Simulation summary

Formula & Space group & Case & Functional & Result & experimental value \\
\hline
zinc-blende CdS & - & under uniaxial strain of -0.75% in the [111] direction & vdW-DF2 & energy relative to the unstrained cell 0.337 meV/atom; uniaxial stress, positive in tension -0.411 GPa & - \\
Cu2O & #224 & under uniaxial strain of -1.5% in the [110] direction & mBJ & calculated band gap 0.79 eV & unstrained Cu2O (Pn-3m): band gap = 2.17 eV (300 K, direct) \\
MgHg3S2Se2 & #166 & - & DFT (r2SCAN) & formation energy -0.45 eV per atom & - \\
CaZnSn & #186 & at 0.5 gigapascals & OFR2 & calculated band gap 0.00 eV & - \\
BeGeSb2 & I-42d & - & hybrid DFT (HSE06) & calculated smallest direct gap 0.961 eV & - \\
CaAu2AgZn2 & #164 & biaxially strained by -1% in the (0001) plane & BEEF-vdW & volume 20.2 Å³ per atom & - \\
Zr3MnO & #221 & [110] axis strained by -3%, remaining dimensions unchanged & r2SCAN+rVV10 & density of states within about 0.2 eV of the Fermi level 0.699 states/eV per atom; spin polarisation near the Fermi level -29.40 %; largest spin moment on one atom 4.016 μB; energy relative to the unstrained cell 11.12 meV/atom; uniaxial stress, positive in tension -6.955 GPa & - \\
TaNbSi & #69 & - & DFT (r2SCAN) & resistivity at 300 K 40.8 μΩ cm & - \\